formula; space group; theory; result
WRuP; Pnma; PBE; E_f -0.36 eV/atom
MnNi2Zn2; R-3m; r2SCAN; volume per atom 12.2 Å^3/atom